Au2Pb on BeTe(110)
functional: r2SCAN with HSE06 band edges
remark: this method failed its lab check
Schottky barrier height for electrons: 1.80 eV
Schottky barrier height for holes: 0.61 eV

film of CuAlS2 (101) on SrTa2O6 (100)
functional: r2SCAN+rVV10 with HSE06 band edges
valence band offset Ev(CuAlS2) − Ev(SrTa2O6): 3.64 eV
conduction band offset Ec(CuAlS2) − Ec(SrTa2O6): 1.98 eV

R-3m Ba3Nb2O8(01-12) on Fm-3m MnSe(100)
functional: r2SCAN+rVV10
work of interfacial separation: 0.77 J m-2
shortest film–substrate distance: 2.09 Å
interface dipole: -1.98 eV

YPt3 (110)/BeS (110) interface
functional: r2SCAN+rVV10
remark: this method failed a lab check: work of separation
work of interfacial separation: 1.71 J m-2

AuSn (10-11)/TiSe2 (0001) interface
functional: r2SCAN+rVV10
work of interfacial separation: 0.69 J m-2
shortest film–substrate distance: 2.62 Å
ΔΦ (AuSn relative to TiSe2): -0.86 eV

NbS2–phosphorene monolayer interface
functional: r2SCAN+rVV10 with HSE06 band edges
remark: this method failed a lab check: a barrier's change between two contacts, against spectra
Schottky barrier height for electrons: 1.367 eV
Schottky barrier height for holes: 0.15 eV

a-Er2Hf2O7/GaN interface
functional: r2SCAN meta-GGA
remark: a learned potential made the glass
volumetric mass density of the gate dielectric: 8.828 g/cc
insulator ε∞: 3.877

Ni3Hf–a-Al2O3 interface
functional: r2SCAN with HSE06 band edges
remark: a learned potential made the glass; doubtful
Schottky barrier height for holes: 4.445 eV

P42/mnm RuO2(110) on Pm-3m CsHgF3(100)
functional: r2SCAN+rVV10
remark: this method failed a lab check: work of separation
work of interfacial separation: 1.25 J m-2

MgIn/β-Ga2O3 (001) Schottky junction
functional: r2SCAN meta-GGA
γ_int: -2.49 J m-2

film of Gd3GaO6 (110) on TeO3 (01-12)
functional: r2SCAN+rVV10 with HSE06 band edges
remark: 4f levels left out
valence band offset Ev(Gd3GaO6) − Ev(TeO3): 1.96 eV
conduction band offset Ec(Gd3GaO6) − Ec(TeO3): 4.13 eV

Ag2F (01-11)/ZnSe2 (110)
functional: r2SCAN+rVV10 with HSE06 band edges
remark: this method failed a lab check: a barrier's change between two metals on one substrate
Schottky barrier height for electrons: 1.02 eV
Schottky barrier height for holes: 0.64 eV

β-Al1.25In0.25Ga0.5O3/β-(Al0.375Ga0.625)2O3 heterojunction on β-Ga2O3(−201)
functional: a dielectric-dependent hybrid with spin–orbit coupling
remark: this method failed a lab check: barrier for holes
valence band offset Ev(β-Al1.25In0.25Ga0.5O3) − Ev(β-(Al0.375Ga0.625)2O3): -0.022 eV

TiAl3/AlGaAs2 (001) Schottky junction
functional: r2SCAN with HSE06 band edges
remark: this method failed its lab check
Schottky barrier height for electrons: 0.52 eV
Schottky barrier height for holes: 1.22 eV

Pt2Si (101)/SiO2 (001) (I-42d) interface
functional: r2SCAN+rVV10
remark: this method failed a lab check: work of separation
work of interfacial separation: 1.60 J m-2

TiB2 (0001)/SrCO3 (001) interface
functional: r2SCAN+rVV10
remark: this method failed a lab check: work of separation
work of interfacial separation: 1.82 J m-2

BaGe/GaAs (110) Schottky junction
functional: r2SCAN meta-GGA
γ_int: -0.44 J m-2

Lu2O3 (110)/AlInAs2 (112) [zincblende (110)] interface
functional: r2SCAN+rVV10
work of interfacial separation: 0.85 J m-2
shortest film–substrate distance: 1.78 Å
interface dipole: -1.59 eV

film of ZnSnAs2 (110) on InAs (110)
functional: r2SCAN+rVV10 with dielectric-dependent hybrid r2SCAN band edges
remark: not checked against measurements
valence band offset Ev(ZnSnAs2) − Ev(InAs): 0.06 eV
conduction band offset Ec(ZnSnAs2) − Ec(InAs): 0.40 eV

MoC (10-11)/RbNdSe2 (0001) interface
functional: r2SCAN+rVV10
remark: this method failed a lab check: work of separation
work of interfacial separation: 0.29 J m-2

HfSi on Si(001), with segregated Ga
functional: r2SCAN meta-GGA
γ_int: 1.73 J m-2

LuRh2 (110)/CdZnTe2 (100) [zincblende (110)]
functional: r2SCAN+rVV10 with HSE06 band edges
remark: this method failed a lab check: a barrier's change between two metals on one substrate
Schottky barrier height for electrons: 0.61 eV
Schottky barrier height for holes: 0.92 eV

WB2 (0001)/Ca3WO6 (010) interface
functional: r2SCAN+rVV10
shortest film–substrate distance: 1.91 Å
interface dipole: 1.69 eV

cubic La2O3 (110)/LaScO3 (100) interface
functional: r2SCAN+rVV10
work of interfacial separation: 1.56 J m-2
shortest film–substrate distance: 2.13 Å
interface dipole: -2.27 eV